## SiHF2 adsorbed on Si-terminated MnP-type RhSi(011) (axes b < a < c)
RPBE//rev-vdW-DF2 results
remark: the same calculation in rev-vdW-DF2 missed its lab check
ΔE_f (vs. HF(g), SiH4(g), H2(g)): -2.82 eV

## N_O defect in a-In-Zn-O (In/Zn = 5/1), averaged over sites, Fermi level at E_C, chemical potentials from ½N2 and ½O2
HSE06 (relaxed in HSE06) results
remark: a learned potential made the glass; not checked against measurements, and a related check on crystals missed
energy required to form the defect in charge state +1: 4.76 eV
energy required to form the defect in charge state 0: 4.68 eV
energy required to form the defect in charge state -1: 4.46 eV

## CH3NH on the (111) surface of rhodium
optB88-vdW//rev-vdW-DF2 results
remark: the same calculation in rev-vdW-DF2 missed its lab check
ΔE_f (vs. CH4(g), NH3(g), H2(g)): 0.30 eV

## SiH3SiHSiH3 surface species on an MoSi2(112) slab (tetragonal, Si-terminated)
optB88-vdW//rev-vdW-DF2 results
remark: the same calculation in rev-vdW-DF2 missed its lab check
formation energy ΔE_f with respect to gaseous SiH4 and H2: -1.12 eV